First-principles data

Crystal & Space group & System & Functional & Remark & E$_{vac}$ − E$_F$ [eV] \\
\hline
Co$_3$Ga$_2$Al(110) surface & P4/mmm & 8.0 Å slab & PBEsol & - & 4.96 \\
ordered CoGa$_{0.2}$Al$_{0.8}$(110) surface & P4/mmm & 4.0 Å slab & PBEsol & - & 4.73 \\
IrRhIn$_2$(110) surface & Fm-3m & 9.1 Å slab & PBEsol & - & 4.84 \\
TaWS$_3$Se & Cm & nanosheet, 3L & vdW-DF-cx & doubtful & 5.92 \\